First-principles data

formula	system	method	remark	core-level O 1s binding energy (from the vacuum level of the adsorbate-free surface, calibrated to one measured line) [eV]	core-level O 1s binding-energy shift (relative to the substrate's own line) [eV]
α-cristobalite SiO2 (101) with silanol number αOH = 4.9 nm⁻² (single silanols)	surface O atom (bonded to H and Si, and to Zr of the adsorbate; level with the adsorbate-free surface's top heavy atom) beside intact adsorbed ZrI4, surface coverage 0.61 nm⁻²	PBEsol ΔSCF on r2SCAN+rVV10 geometries	its lab check passed, but had no case like this	538.88	0.93